Simulation summary

r2SCAN+rVV10 gives the etch step (*Si)3SiH + CF3(g) → (*Si)3Si• + CHF3(g) (CF3• taking H) on Si(111) surface with each topmost Si atom bonded to one H atom (simulation cell of 1.15 nm²) (remark: its k-points omit Γ, so the gap may be too wide) a calculated thin-slab bandgap (before the etch step, surface states included) of 1.43 eV and a calculated electronic band gap of the thin slab model at the end of the step, including surface states, with any evolved gas removed of 1.11 eV.
HSE06-D3(BJ)//r2SCAN+rVV10 gives the etch step (*N)2Si(OH)2 + H2O(g) → (*N)Si(OH)3 + *NH (H2O breaking the Si-N back bond; once the site has reacted with 1 H2O) on amorphous Si3N4 with 4.3 NH2 and 4.3 NH per nm² (at the Si that starts bonded to O at 1.63, O at 1.66, N at 1.75 and N at 1.79 Å, whose 1.75 Å bond breaks, 1.16 nm² cell) (remark: its edge-sharing tetrahedra may be unusually reactive; one patch of a glass that a learned potential made; one site of one small amorphous model; the surface is metastable, as it has a lower form) a calculated bandgap of the thin slab with surface states in the adsorbed-product configuration of 4.76 eV.